amorphous SiO2 with a surface F coverage of 4.1 nm⁻², etch step (*O)2SiF2 + FNO(g) → (*O)SiF3 + *ONO (FNO breaking the Si-O back bond; once the site has reacted with 1 HF), at the Si that starts bonded to F at 1.56, F at 1.57, O at 1.60 and O at 1.60 Å, whose 1.60 Å bond breaks, 1.45 nm² cell by HSE06-D3(BJ)//r²SCAN+rVV10 (remark: r2SCAN+rVV10 missed its lab check on barriers; a lower path may exist; one patch of a glass that a learned potential made; one site of one small amorphous model; the surface is metastable, as it has a lower form) => activation energy from the adsorbed state 0.42 eV, barrier height relative to the separated reactants 0.17 eV, Ea (reverse) 0.26 eV, overall energy barrier (largest rise from any state to a later one) 0.42 eV